Computed values

According to r2SCAN+rVV10 + harmonic transition-state theory on rescaled r2SCAN geometries and vibrations, F(i) migration in AlCo (No. 221) (remark: not checked against measurements; run without spin, though r2SCAN would give the crystal moments; most of the impurity would be trapped at vacancies, so a measured diffusivity would be lower) has a log10 of the diffusion coefficient in m²/s at 100 °C of -10.0, a log10 of the diffusion coefficient in m²/s at 400 °C of -8.7, a log10 of the diffusion coefficient in m²/s at 800 °C of -8.0, an activation energy for diffusion from the Arrhenius slope at 400 °C of 0.23 eV and a common logarithm of the diffusion frequency factor D₀ in m²/s at 400 °C of -6.9. According to ωB97M-V//r2SCAN+rVV10, CF2 on the rutile TiO2 (110) surface, bare (molecular adsorption, coverage 0.87 nm⁻²) (remark: not checked against measurements; depends on the slab's thickness) has an Ead (negative values indicate attraction to the surface) of -1.43 eV. At the scalar-relativistic Hartree-Fock level, a pair of neutral W and Pt atoms in vacuum (ΔE = E_pair − ΣE_atom, lowest electronic state identified) (remark: not checked against measurements) shows an interaction potential at an internuclear distance of 1 Å of 300.3 eV. According to HSE06 + Boltzmann transport with a constant mean free path, RuLuB4 (No. 55) (r²SCAN geometry, c < a < b setting) (remark: the same calculation in r2SCAN missed its lab check) has a low-field Hall coefficient R0 for H ∥ a at T = 295 K of -4.81 ×10⁻¹⁰ m³/C, an ordinary Hall coefficient for B ∥ b and ωcτ ≪ 1 at 295 K (RH < 0 for electrons) of -11.0 ×10⁻¹⁰ m³/C, a low-field ordinary Hall coefficient RH at 295 K for B ∥ c of -5.75 ×10⁻¹⁰ m³/C and an orientationally averaged weak-field ordinary Hall coefficient at 295 K of -7.17 ×10⁻¹⁰ m³/C.